Simulation summary

substitutionally Ta-doped MgZnO2 (Pmc21, 6.25% of Mg sites, 1.3×10²¹ cm⁻³), ordered alloy, periodic array of neutral dopants, at the undoped r2SCAN lattice, site symmetry 1, no spin-orbit coupling by LAK on r2SCAN geometries (remark: not checked against measurements; another form is close in energy, and other methods may prefer it) -> Fermi level above the conduction band edge 0.651 eV
overall reaction W(C6H6)2 (g) + 6H2 (g) → W (s) + 6C2H4 (g) by r2SCAN+rVV10//rev-vdW-DF2 (remark: this method missed its lab check, putting depositions too far uphill) -> electronic reaction energy -1.42 eV, reaction free energy with each gas at 1 bar (200 °C) -1.11 eV, reaction free energy with each gas at 1 bar (300 °C) -1.21 eV, reaction free energy with each gas at 1 bar (400 °C) -1.30 eV
amorphous gallium-zinc oxide (1:2 Ga:Zn), Zn atom (with a share of the trapped electrons; neighbours O at 2.00, 2.13 and 2.19 Å; nearest metal Ga at 2.70 Å; 1.56 Å from the defect) at an O vacancy (charge 0; the missing O was bonded to 1 Ga and 2 Zn; nearest metals Zn at 1.6 Å, Zn at 1.6 Å, Ga at 1.6 Å, Zn at 3.3 Å and Zn at 3.4 Å) by r2SCAN ΔSCF (remark: not checked against measurements; a learned potential made the glass) -> core-level Zn 2p binding-energy shift (relative to its element's mean in the defect-free film) 0.54 eV
bond scission of adsorbed Al(CH2CHCH2)(C2H5)2 that gives Al(CH2CHCH2)(C2H5)* and C2H5* on the Al-terminated (100) surface of NiAl by r2SCAN+rVV10//rev-vdW-DF2 (remark: the same calculation in rev-vdW-DF2 missed its lab check) -> activation barrier from the adsorbed reactant 0.56 eV, energy of the transition state relative to the gas-phase reactant -2.36 eV